Sr2TiSnO6 (P4/mmm) by GGA-PBEsol → cell parameter a 3.986 Å, lattice parameter c 7.932 Å, theoretical density 5.769 g/cm^3, ⟨d_NN⟩ 2.119 Å
Pd2Ni2GeSi3 (Pm, monoclinic), +0.75% biaxial strain in the (010) plane by r²SCAN → cell parameter a 5.486 Å, unit-cell edge length b 3.380 Å, lattice parameter c 5.971 Å, theoretical density 7.305 g/cm^3, ⟨d_NN⟩ 2.365 Å, minimum first-shell distance around Ge 2.412 Å
In5N2As3 (R3m) by r²SCAN → cell parameter a 3.986 Å, lattice parameter c 49.94 Å, theoretical density 5.994 g/cm^3, ⟨d_NN⟩ 2.361 Å, minimum first-shell distance around In 2.159 Å, maximum distance from In to its first-shell neighbors 2.648 Å
t-ZrO2, -2.4% uniaxial strain along [001] by GGA-PBEsol → cell parameter a 3.597 Å, lattice parameter c 5.052 Å, theoretical density 6.261 g/cm^3, ⟨d_NN⟩ 2.088 Å, minimum first-shell distance around Zr 2.088 Å, maximum distance from Zr to its first-shell neighbors 2.088 Å; vs experimental value: unstrained ZrO2 (tetragonal, P42/nmc): a = 5.11 Å (face-centred fluorite-type cell), density = 6.1 g/cm³ (theoretical density)
PbCdTe2 (R-3m, rhombohedral) by GGA-PBEsol → cell parameter a 4.405 Å, lattice parameter c 21.49 Å, theoretical density 7.930 g/cm^3, ⟨d_NN⟩ 3.067 Å
InGaPAs (P3m1, trigonal) by GGA-PBE → cell parameter a 4.129 Å, lattice parameter c 6.797 Å, theoretical density 4.806 g/cm^3, ⟨d_NN⟩ 2.465 Å, minimum first-shell distance around In 2.552 Å, maximum distance from In to its first-shell neighbors 2.676 Å
Hf2N2S (P63/mmc, hexagonal) by GGA-PBEsol → cell parameter a 3.557 Å, lattice parameter c 12.63 Å, theoretical density 10.01 g/cm^3, ⟨d_NN⟩ 2.234 Å, shortest Hf nearest-neighbor distance 2.099 Å
TaW7 (C2/m, monoclinic) by GGA-PBEsol → cell parameter a 10.51 Å, unit-cell edge length b 8.956 Å, lattice parameter c 2.745 Å, theoretical density 19.17 g/cm^3, ⟨d_NN⟩ 2.722 Å, conventional unit cell angle β 100.1 deg